Within rev-vdW-DF2, AlEt3 adsorbed on TiN(111), with a full layer of NH in the places of the next N (coverage 1.08 per nm², intact) (remark: an idealized termination) is found to have a d_min(Al_ads-N_surf) of 2.08 Å.

Within r²SCAN+rVV10, AlMe3 adsorbed on θ-TaN(0001), with a full layer of NH in the places of the next N (coverage 1.12 × 10¹⁴ cm⁻², molecular state) (remark: an idealized termination) is found to have a d_min(Al_ads-N_surf) of 2.05 Å and a largest adsorption-induced change in Al-C bond length of 0.052 Å.

Within r²SCAN+rVV10, AlMe3 adsorbed on AlN(10-10), with one NH2 on each top Al and one H on each top N (coverage 1.08 × 10¹⁴ cm⁻², molecular state) is found to have a d_min(Al_ads-N_surf) of 2.04 Å and a largest adsorption-induced change in Al-C bond length of 0.043 Å.

Within r²SCAN+rVV10, the AlCl3/β-Si3N4(10-10) adsorption system with site densities of 4.5 per nm² for NH2 and 4.5 per nm² for NH (coverage 0.76 × 10¹⁴ cm⁻², molecular state) is found to have a d_min(Al_ads-N_surf) of 2.02 Å, a shortest hydrogen bond donated by surface N-H groups, H···Cl distance of 2.40 Å and a largest adsorption-induced change in Al-Cl bond length of 0.198 Å.